First-principles data

* Be1 Cu2 Se3 Si1 Te1 [Cm]: SCAN0 (remark: doubtful: it includes the strain energy of another functional's geometry) configurational energy relative to the ordered P1 structure containing 67% unlike pairs 35.24 meV per atom
* As2 In5 P2 Sb1 [P1], P1 atomic arrangement with 44% mixed pairs: vdW-DF-cx (remark: doubtful: it includes the strain energy of another functional's geometry) configurational energy relative to the ordered P1 structure containing 67% unlike pairs 1.489 meV per atom
* In2 Mg1 S1 Se1 Te2 [Cm]: r2SCAN meta-GGA configurational energy relative to the ordered P1 structure containing 67% unlike pairs 11.86 meV per atom
* Ag1 Cu1 Ga2 Se1 Te3 [Cm]: r2SCAN meta-GGA configurational energy relative to the ordered P1 structure containing 67% unlike pairs 17.87 meV per atom
* Hf1 S5 Te1 Zr2 [P1], P1 atomic arrangement with 44% mixed pairs: HSE06+D3 configurational energy relative to the ordered P1 structure containing 67% unlike pairs -0.109 meV per atom